Simulation summary

InPdZr2 in P4/mmm
functional: DFT-PBEsol
ΘD (elastic): 289.2 K